Simulation summary

| formula | space group | theory | bulk modulus K [GPa] |
|---|---|---|---|
| ordered Al0.5In0.5O | I4mm | BLYP | 93 |
| PtSbAs | P21/c | PBEsol | 128 |
| Na6LaLuAs4 | C2/m | PBEsol | 41 |
| ScAuSnS4 | Imma | r2SCAN | 79 |